perovskite MgGeO3, (1 0 0) face, film thickness 5.1 Å by PBEsol → surface formation energy 1.31 J/m²
BiSbTe3 [P2/m], isolated sheet, 1 ML by PBE+D3 → cleaving energy 0.34 J/m²
RuCuAl4 [I422], (1 0 0) face, film thickness 5.9 Å by PBEsol → DOS near EF (about ±0.2 eV) 0.705 states/eV per atom
TaWN2 [Pmm2] by r2SCAN+rVV10 → DOS near EF (about ±0.4 eV) 0.380 states/eV per atom
ReSTe [R3m], isolated sheet, 2 layers thick by PBE+D3(BJ) → DOS near EF (about ±0.2 eV) 0.827 states/eV per atom
AgPbSn [Fmmm] by MACE-MPA-0 (machine-learned potential) → V/N 25.6 Å^3/atom
Sc2Al3InN6 [C2/m] by r2SCAN → mean interatomic distance between scandium and its 6 nearest neighbouring atoms 2.163 angstrom, mean interatomic distance between aluminum and its 6 nearest neighbouring atoms 2.175 angstrom
Sr2TiSnO6 [I4/m], (100) surface, 8.5 Å film by PBE → ⟨dNN⟩ 2.055 angstrom, slab thickness between the outermost nuclei 7.899 angstrom, minimum nearest-neighbour distance 1.767 angstrom
RuNbO4 [Cmmm], (100) surface, 9.7 Å film by PBEsol → surface formation energy 1.23 J/m²
zinc-blende SiC by LDA → theoretical max. energy gap near EF 1.396 eV, theoretical gap between the highest occupied and lowest unoccupied levels 1.396 eV [observed: band gap = 2.2 eV (3C, bulk)]
Sn2GeS2Se4, neutral S vacancy (next to 2 Ge and 1 Sn) in a sheet, 27-atom cell, chemical potentials of the pure elements by MACE-MPA-0+D3(BJ) (machine-learned potential) → E_f 0.85 eV
RhF3 [R-3c], neutral Rh vacancy, 32-atom host supercell, Rh-rich regime by r2SCAN (remark: doubtful: it includes the strain energy of another functional's geometry) → E_f 4.75 eV